Computed values

Compound  Symmetry  Method  Result
CuBr2  Pbca  r²SCAN+rVV10  maximum altermagnetic spin splitting 0.13 eV; mean altermagnetic band splitting 0.027 eV; energy of the lowest non-altermagnetic order relative to the lowest altermagnetic order 0.2 meV per magnetic atom
CuFe2O2F4  P4_2/mnm  r²SCAN  maximum altermagnetic spin splitting 0.45 eV; mean altermagnetic band splitting 0.058 eV; energy of the lowest non-altermagnetic order relative to the lowest altermagnetic order 19.7 meV per magnetic atom
Fe2(OH)F5  C2  r²SCAN+U  maximum altermagnetic spin splitting 0.22 eV; mean altermagnetic band splitting 0.038 eV; energy of the lowest non-altermagnetic order relative to the lowest altermagnetic order 47.8 meV per magnetic atom
beta-manganese(IV) oxide  -  r²SCAN+U+rVV10  maximum altermagnetic spin splitting 0.62 eV; mean altermagnetic band splitting 0.089 eV; energy of the lowest non-altermagnetic order relative to the lowest altermagnetic order 0.3 meV per magnetic atom
perovskite CaCrO3  -  r²SCAN+U  maximum altermagnetic spin splitting 0.14 eV; mean altermagnetic band splitting 0.012 eV; energy of the lowest non-altermagnetic order relative to the lowest altermagnetic order 0.0 meV per magnetic atom
hexagonal rubidium trichloromanganate  -  r²SCAN+rVV10  maximum altermagnetic spin splitting 0.01 eV; energy of the lowest non-altermagnetic order relative to the lowest altermagnetic order 10.3 meV per magnetic atom
Sr2Mg2Mn2Ge3  I4mm  r²SCAN  maximum altermagnetic spin splitting 0.34 eV; mean altermagnetic band splitting 0.084 eV; energy of the lowest non-altermagnetic order relative to the lowest altermagnetic order 0.0 meV per magnetic atom
NaRuO2F2  I4_1md  r²SCAN  maximum altermagnetic spin splitting 0.88 eV; mean altermagnetic band splitting 0.151 eV; energy of the lowest non-altermagnetic order relative to the lowest altermagnetic order 177.9 meV per magnetic atom